Simulation summary

Compound & Symmetry & System & Theory & Remark & Result \\
\hline
IrScTi & P31m & - & vdW-DF-cx & - & density of states within about 0.4 eV of the Fermi energy 1.077 states/eV per atom \\
Ti3MoC3 & Cmcm & (001) surface, 10.7 Å film & PBEsol & - & specific surface energy 1.96 J/m2 \\
IrKS$_{2}$ & P$\bar{3}$m1 & (11$\bar{2}$0) face, 7.3 Å film & HSE06 & - & E$_{vac}$ − E$_{VBM}$ 3.98 eV \\
paramelaconite (Cu$_{4}$O$_{3}$) & - & Br$_{O}$ (site 1 of 2), 1 in 12 & HSE06 & - & density of states within about 0.4 eV of the Fermi energy 0.104 states/eV per atom; spin polarization around the Fermi energy -50.42 %; total spin moment per cell 6.999 μ_B; largest local magnetic moment (spin contribution) 0.723 μ_B \\
wurtz-stannite Ag$_{2}$CdGeS$_{4}$ & - & Mo$_{Ag}$, 1 in 8 & r2SCAN & - & substitution energy E$_{sub}$ 2.26 eV \\
Ge$_{2}$Se$_{2}$SnTe & Cmc2$_{1}$ & (100) face, 8.7 Å film & HSE06 & - & specific surface energy 0.07 J/m2 \\
F$_{6}$NiSn$_{2}$ & P$\bar{3}$ & (10$\bar{1}$0) face, 5.1 Å film & HSE06 & - & electron affinity χ 3.34 eV \\
AuCu$_{2}$ & I4/mmm & (110) face, 10.8 Å film & r2SCAN+SOC & - & work function 4.98 eV \\
NbSi$_{8}$W$_{3}$ & P4/mmm & Sb$_{Si}$ (site 4 of 4), 1 in 32 & r2SCAN+SOC & - & substitution energy E$_{sub}$ 1.67 eV \\
GaMg$_{2}$MnN$_{4}$ & Pmn2$_{1}$ & (010) face, 11.4 Å film & WC & doubtful & work function 2.86 eV \\
Ti4SnC2P & P-6m2 & (11-20) surface, 7.9 Å film & HSE06 & - & work function 3.95 eV \\
AlFeMnZn & Pmmm & - & PET-OMat-S (machine-learned potential) & - & V/N 13.0 Å³/atom \\
AlNb$_{3}$Ru$_{4}$ & P4/mmm & (110) face, 10.8 Å film & PET-MAD-S 1.6 (machine-learned potential) & - & specific surface energy 2.25 J/m2 \\
Ca2Nb2O7 & Fd-3m & Sr substituting for Ca, 1 in 8 & r2SCAN & - & a-axis length 10.46 Å; average of the 2 shortest interatomic distances from the doping site 2.396 Å; relative change in mean atomic volume 0.816 % \\
BaBiCaCuO$_{5}$ & P4mm & N$_{O}$ (4-fold site), 1 in 20 & r2SCAN & doubtful & total spin moment per cell 0.655 μ_B; largest local magnetic moment (spin contribution) 0.121 μ_B \\
AuInSb & F$\bar{4}$3m & neutral V$_{Sb}$, 48-atom cell, from the pure elements & PET-OMat-S (machine-learned potential) & - & energy of formation -0.16 eV \\